| Formula | Symmetry | Case | Theory | Remark | Result |
|---|---|---|---|---|---|
| β-Si₃N₄(0001) surface with 6.0 NH₂/nm² and 6.0 NH/nm² | - | reaction N-H* + Al(OiPr)3 → N-Al(OiPr)2* + iPrOH (first ligand exchange), A_cell = 1.50 nm² | r2SCAN+rVV10 | - | vacuum-aligned highest occupied eigenvalue of the initial slab -4.24 eV; slab LUMO energy relative to vacuum before the reaction step -0.54 eV; out-of-plane dipole moment change per cell from the starting surface to the transition state (outward positive) -0.10 e Å |
| a-ZrO₂ on a-Al₂O₃ | - | O atom (bonded to 3 Zr at 1.96 to 2.27 Å; 1.7 Å from the defect's centre; 0.5 Å into the amorphous ZrO2 from the interface) at an O vacancy (charge +2; 0.9 Å into the amorphous Al2O3 from the interface) in a stack | PBEsol ΔSCF on HSE06 geometries | atoms' shifts narrowly missed their lab check; one small model of the interface; includes a wider rearrangement of the stack; atoms move off their sites | defect-induced shift in the O 1s binding energy of the same atom 0.84 eV; initial-state term of ΔEB(O 1s) relative to the same atom in the defect-free model 0.69 eV; final-state component of the O 1s CLS vs. the same atom in the defect-free cell 0.15 eV |
| one-OH-one-H-per-dimer Ge(100)-(2×1) with all OH on the same side of the row, after 3.1 nm⁻² of the OH is displaced by F | - | 1.28 nm² slab cell | HSE06//r2SCAN+rVV10 | r2SCAN+rVV10 missed its lab check on level shifts | E_HOMO of the slab's top half (vs. vacuum level) -6.30 eV; lowest unoccupied eigenvalue of the upper half of the slab, aligned to the vacuum level -4.53 eV |
| C₂H₅ on F-precovered Mo(110) (10.7 F/nm²) | - | slab cell with a surface area of 1.12 nm² | rev-vdW-DF2 | the layer rearranges into a higher form than its reference, and a lower one may exist; the layer has a lower arrangement that the search missed | q_ads (Bader) -0.29 e; ΔΦ (after minus before adsorption) -0.33 eV; highest harmonic wavenumber of the adsorbate 3046 1/cm |
| alpha-aluminum oxide | No. 167 | Co interstitial defect, charge +1, spin 1, about S6 symmetry, nucleus: O with 4 Al at 1.88 to 2.03 Å and 1 Co at 2.05 Å, 2.05 Å from the atom with the most spin, mean of 6 alike | HSE06 hybrid DFT | - | smallest-magnitude principal value of the ¹⁷O hyperfine tensor -15.0 MHz; ¹⁷O HFC principal value Aii (second largest in magnitude) -15.2 MHz; ¹⁷O principal hyperfine coupling constant (largest in magnitude) -26.9 MHz; core-polarisation term of the isotropic ¹⁷O HFCC 1.91 MHz |
| H transfer from CH₃OH* to Me-amd* to form HMe-amd* and CH₃O* on Co(0001) | - | HMe-amd: N,N'-dimethylacetamidine, Me-amd: N,N'-dimethylacetamidinate | r2SCAN+rVV10//rev-vdW-DF2 | not checked against measurements | reaction energy E_rxn, non-interacting separate adsorbates -0.55 eV |
| regular Hf–O bond near the interface of orthorhombic-phase Hf₀.₅Zr₀.₅O₂(100) on amorphous Al₂O₃ | - | 0.0 Å into the amorphous Al2O3 from interface 1, total charge 0, reaction: among the atoms of Hf-O + H2O, a step that breaks Al-O, Al-O, Al-O and O-H and forms Zr-O, Hf-O, Al-O, Al-O, Al-O and O-H | RPBE | one path at one site in one model; not checked against measurements | energy of the initial state with respect to the neutral site plus free H₂O 0.54 eV; final-state energy, EFS, with the bare neutral site and H₂O in the gas phase as the energy zero 0.90 eV |
| otherwise H-covered 3C-SiC(001)-2×1 | - | reaction H(g) + CH3* → CH2* + H2(g) (abstraction by a radical) at a surface Si atom, a neighbouring Si bears H, 1.52 nm² cell | transition-state theory on r2SCAN+rVV10 | this method missed its lab check on barriers; a lower path may exist | log₁₀ of the rate of crossing the barrier from the gas, per free site, in s⁻¹, at p = 1 Torr and T = 1100 °C 5.2; log₁₀ of the rate of crossing the barrier from the gas, per free site, in s⁻¹, at p = 1 Torr and T = 1350 °C 5.3; log₁₀ of the rate of crossing the barrier from the gas, per free site, in s⁻¹, at p = 1 Torr and T = 1600 °C 5.4 |
| cleavage of the Si–H bond in the Si(SiH₃)(SnH₃)(OH)–H cluster model of SiGeSn by HF₂⁻ in aqueous solution | - | explicit solvation by 3 further H2O, 1 mol dm⁻³ etchant, by an associative mechanism | ωB97M-V/SMD//B3LYP-D4 | this method missed its lab check | ΔG‡ at 25 °C (maximum rise in G from the reactants or any prior minimum) 55.7 kJ/mol; log10 of the Eyring rate constant per bond (s⁻¹) at 25 °C and 1 M etchant 3.0; log_10 of the second-order transition-state theory rate constant per bond in M⁻¹ s⁻¹ (25 °C, dilute limit) 3.0 |
| amorphous gallium-zinc oxide (1:1 Ga:Zn) | - | O atom (bonded to 3 Ga; to 2 Ga and 1 Zn without the defect; 3.12 Å from the defect) at interstitial H (charge -1; as H on metal; nearest metals Ga at 1.5 Å, Zn at 2.8 Å, Zn at 2.9 Å, Ga at 3.1 Å and Ga at 3.2 Å) | HSE06 on r2SCAN geometries | such values missed their lab check; a learned potential made the glass; usually not the lowest form at this charge | NQCC C_Q for ¹⁷O -5.49 MHz |
| the gas-phase ligand exchange Nb((CH3)3CN)(N(CH3)2)3 + BCl3 → Nb((CH3)3CN)(N(CH3)2)2Cl + BCl2N(CH3)2 | - | - | transition-state theory with Eckart tunneling on ωB97M-V//ωB97X-D3(BJ) | not checked against measurements; in ωB97M-V at 300 °C it's limited by collisions, so only an upper bound; overstated, as the saddle lies below the reactants | decadic logarithm of the fraction of reactive collisions in the infinite-pressure limit at 100 °C 0.0; decadic logarithm of the fraction of reactive collisions in the infinite-pressure limit at 200 °C 0.0; decadic logarithm of the fraction of reactive collisions in the infinite-pressure limit at 300 °C 0.0; decadic logarithm of the fraction of reactive collisions in the infinite-pressure limit at 400 °C 0.0 |
| bare MgO(100) | - | C atom (in C4F5; bonded to 2 C and F; C-C 1.33 to 1.40 Å, C-F 1.44 Å) of reacted hexafluorobutadiene (split into C4F5 (on Mg and O) and F (on Mg)), coverage 0.71 per nm² | HSE06 ΔSCF on r2SCAN+rVV10 geometries | its lab check passed, but had no case like this; other products may be lower | C 1s core-level binding energy (CLBE, from the surface's pre-adsorption vacuum level, aligned to one measured peak) 292.02 eV |
| copper | No. 225 | substitutional Co-P pair (both on Cu sites), periodic simulation cell of 108 sites | r2SCAN meta-GGA | - | pair separation r(Co–P) for the most stable structure identified 4.38 angstrom |
| diffusion of subsurface O toward the Al-terminated θ-CuAl₂(001) surface | - | 9.6 oxygen adatoms per square nanometer (7 per cell), all left on the surface but the most weakly bound, which reaches its best buried site no deeper than 2.15 Å from its best site 2.15 to 5 Å down | BEEF-vdW on rescaled rev-vdW-DF2 geometries | not checked against measurements; the layer reconstructs the surface, and other reconstructions may be lower; a whole plane shifted sideways, so it may depend on the slab's size; a lower minimum on the inner side makes the barrier from there higher; not the effective barrier, as the route passes a lower minimum that would trap the atom | transition-state energy relative to the initial state, excluding zero-point energy 0.56 eV |
| rutile GeO₂ (P42/mnm) with a 2.08% Nb fraction on the Ge sublattice (7.5×10²⁰ cm⁻³) | - | neutral dopants in a periodic supercell, undoped r2SCAN lattice parameters, without SOC | TASK on r2SCAN geometries | not checked against measurements | energy shift of the top of the valence band on doping, with the cores of the host atoms lined up -0.010 eV; spectral weight retained by the valence band edge 99 %; atom-projected weight of Nb at the valence band edge EV 0.0 %; exchange splitting of the valence band maximum (minority minus majority spin) -0.003 eV; energy shift of the bottom of the conduction band on doping, with the cores of the host atoms lined up 0.103 eV; spectral weight PKm(k) of the conduction band edge state 96 % |
| zircon-type ZrSiO₄ | - | Al incorporated on the Si sublattice, charge +1, spin 1, about C2 symmetry, nucleus: Al with 4 O at 1.68 to 1.79 Å, part of the defect, 1.79 Å from the atom with the most spin | PBEsol on HSE06 geometries | a lower, rearranged state exists; not a gapped ground state in this method | quadrupole coupling constant CQ(²⁷Al) -16.3 MHz; atomic spin population (Voronoi partitioning) -0.008 electrons |
| amorphous In-Ga oxide (In:Ga = 1:2) | - | In atom (bonded to 5 O and 1 H; to 6 O without the defect; 2.36 Å from the defect) at an O vacancy holding one H (charge -1; as H on metal; the missing O was bonded to 2 In and 1 Ga; nearest metals Ga at 1.6 Å, In at 2.4 Å, In at 2.5 Å, Ga at 3.2 Å and Ga at 3.4 Å) | r2SCAN meta-GGA | not checked against measurements; a learned potential made the glass; metals trap two of the electrons, and in HSE06 such forms are almost never as stable as charge +1; includes a lasting rearrangement of the glass; without the cell's charged background, about 0.2 eV higher per unit of positive charge; with the core hole its sign may differ | initial-state In 1s binding energy relative to the average for indium in the defect-free film 0.30 eV; In 1s BE shift (initial state only, same atom, defective minus pristine) 0.48 eV |
| tetragonal (P42/nmc) HfO2 with Sr on 6.25% of the cation sites and W on 6.25% of the cation sites | - | stress-free, one quasi-random Hf28Sr2W2O64 cell | DFT-LDA | not checked against measurements; the tetragonal cell is distorted, and is tetragonal only on average | shortest cell edge in the pseudocubic setting 5.069 angstrom; middle pseudocubic lattice parameter 5.078 angstrom; largest pseudocubic lattice parameter 5.095 angstrom |
| AlN:Ca,Zr (8.33 and 8.33 cat%, respectively), layered hexagonal structure with the layers fixed flat | - | in-plane lattice fixed to that of wurtzite (0001) at +1% biaxial strain, one Al₄₀Ca₄Zr₄N₄₈ special quasirandom structure | r2SCAN+rVV10 | not checked against measurements | relative energy with respect to the wurtzite film 297.3 meV per formula unit |
| beta-gallium(III) oxide | - | S incorporated on the O sublattice adjacent to N incorporated on the O sublattice, minimum-energy configuration at every charge state | HSE06 hybrid DFT | its two charges lie on unlike sites or axes; not checked against measurements | (3+/1+) charge transition level above the VBM 1.27 eV; pressure derivative of the (+3/+1) level position above the valence-band maximum -7 meV/GPa; pressure dependence of the (+3/+1) level depth below EC, d(EC − ET)/dP 53 meV/GPa |
| tantalum hemicarbide | No. 164 | solute Bi atoms, chemical potentials bounded by the elemental phases or spontaneous vacancy formation, competing compounds not considered | optB86b-vdW on r2SCAN geometries | the same calculation in r2SCAN missed its lab check | activation energy for Ta-vacancy-mediated diffusion at equilibrium under Ta-rich conditions, referenced to the most stable site 8.21 eV; equilibrium Ea for Ta-vacancy-assisted diffusion from the ground-state site, C-rich 7.21 eV |
| CO₂* → CO* + O* elementary reaction on Al-terminated RuAl ((100) facet) with a CO precoverage of 11.2 per nm² | - | slab cell with a surface area of 1.07 nm² | optB88-vdW//rev-vdW-DF2 | the same calculation in rev-vdW-DF2 missed its lab check on clean surfaces' barriers; the layer rearranges into a higher form than its reference, and a lower one may exist | transition-state energy relative to the separately adsorbed products 0.23 eV; TS energy vs. gas-phase reactant 0.86 eV |
| Ge-Ge bond scission of the Ge model cluster GeH(GeH₃)₂-GeH₃ by F⁻ in the presence of NH₄⁺ in water | - | 3 extra explicit H2O, [preassociated etchant] = 1 M, direct route, no adduct | ωB97M-V/C-PCM//B3LYP-D4 | this method missed its lab check; ωB97M-V's barriers for Ge and SiGe are far above those from measured etch rates | ΔG‡ at 25 °C (maximum rise in G from the reactants or any prior minimum) 154.4 kJ/mol; log₁₀(k_TST/s⁻¹) per bond (25 °C, [preassociated etchant] = 1 M) -14.3 |
| O_i in a-InGaZnO₄ | - | at a site where it rests at charge 0 as a peroxide ion, with O bonded to Ga at 1.98 Å, Zn at 2.23 Å, In at 2.25 Å, and O bonded to Ga at 1.97 Å, Zn at 2.43 Å, Fermi level at the conduction band minimum, against ½O2 | r2SCAN meta-GGA | a learned potential made the glass; not checked against measurements, and a related check on crystals missed; one site in one model; the holes would rather be in the valence band | formation energy in charge state 0 1.05 eV |
| HfZrO4 | Pc | La on Hf's site next to Si on Hf's site, polar orthorhombic phase, Hf and Zr in alternate (001) planes, charge 0, spin 1/2, about C1 symmetry, nucleus: La with 8 O at 2.32 to 2.91 Å, part of the defect, 4.56 Å from the atom with the most spin | PBEsol on HSE06 geometries | a lower, rearranged state exists | atomic spin population (Voronoi partitioning) 0.009 electrons |
| surface step H₂* → 2 H* over mixed Al/Ni-terminated NiAl(110) carrying 7.5 I per nm² | - | slab cell with a surface area of 0.94 nm² | rev-vdW-DF2 | this method missed its lab check on clean surfaces' barriers; getting through the layer probably has a higher barrier | Ea from the adsorbed reactant 0.58 eV; transition-state energy relative to the separately adsorbed products 0.52 eV; TS energy vs. gas-phase reactant 0.52 eV; ΔΔE_TS (covered − clean, each vs. gas phase) 0.35 eV |
| coherently strained Si₀.₅Ge₀.₅ on (001) silicon | - | Ge atom (bonded to 2 Si at 2.42 Å and 1 Ge at 2.52 Å; 2.1 Å from the defect's centre; 0.8 Å into the Si0.5Ge0.5 from the interface) at a Ge vacancy (charge -1; spin moment 1 μB; 2.1 Å into the Si0.5Ge0.5 from the interface) in a stack | HSE06 hybrid DFT | one small model of the interface | q_Ge (IAO, ground state) -0.18 e |
| single Ag adatom on hydroxylated monoclinic HfO2(-111), with 2.3 terminal OH and 2.3 bridging OH per nm² | - | unreacted adsorbed state | GGA-PBEsol | the same calculation in r2SCAN+rVV10 missed its lab check | binding energy relative to the free atom (positive = bound) 0.65 eV |
| amorphous indium-gallium oxide (2:1 In:Ga) | - | O atom (of a hydroxyl; neighbours In at 2.13 Å (which has 6 O), In at 2.16 Å (6 O); H at 0.985 Å; 0.98 Å from the defect) at interstitial H (charge +1; as a hydroxyl; nearest metals In at 2.5 Å, In at 2.6 Å, In at 2.7 Å, In at 2.7 Å and Ga at 3.2 Å) | LAK on r2SCAN geometries | such values missed their lab check; a learned potential made the glass | NQCC C_Q for ¹⁷O -5.86 MHz; electric-field-gradient (EFG) asymmetry η 0.48 |
| SiO2 on Si0.75Ge0.25(001) strained to Si | - | O atom (bonded to 2 Si at 1.57 to 1.75 Å with an angle of 136°; 2.3 Å from the defect's centre; 3.1 Å into the amorphous SiO2 from the interface) at interstitial H (charge -1; 4.5 Å into the amorphous SiO2 from the interface) in a stack | r2SCAN ΔSCF on HSE06 geometries | atoms' shifts narrowly missed their lab check; one small model of the interface; the alloy is an ordered stand-in | defect-induced shift in the O 1s binding energy of the same atom -2.68 eV |
| thermal atomic layer deposition of CoSi₂ on Co/Si-terminated CoSi₂(110) using Co(Me-amd)2 followed by SiH₂Cl₂ | - | doses: 10 Pa for 2 s then 100 Pa for 10 s, with 5 s purges, Me-amd: N,N'-dimethylacetamidinate | a mean-field microkinetic model on rev-vdW-DF2 (worse than guessing on published processes) | this model missed its lab check; the model has no sink for the precursor's carbon, so any that stays limits growth; some by-products' volatility is assumed; saturation is unsure, as dense layers rebuild the surface; no growth of CoSi2, with solid C favoured; that may be false, as this functional puts deposition too far uphill | net Co gain per ALD cycle at a substrate temperature of 100 °C 0.017 atoms/nm²; net Si gain per ALD cycle at a substrate temperature of 100 °C 0.034 atoms/nm² |
| amorphous indium-gallium oxide (1:5 In:Ga) | - | Ga atom (neighbours O at 1.88, 1.92, 1.93 and 1.94 Å; H at 1.69 Å; nearest metal Ga at 2.80 Å; 1.69 Å from the defect) at an O vacancy holding one H (charge +1; as H on metal; the missing O was bonded to 4 Ga; nearest metals Ga at 1.9 Å, Ga at 2.1 Å, Ga at 2.5 Å, Ga at 2.7 Å and Ga at 3.0 Å) | LAK ΔSCF on r2SCAN geometries | not checked against measurements; a learned potential made the glass; the structure isn't a minimum in HSE06; includes a lasting rearrangement of the glass; without the cell's charged background, about 0.2 eV higher per unit of positive charge | Ga 2p chemical shift in binding energy, referenced to the average of all Ga sites in the defect-free film -0.08 eV |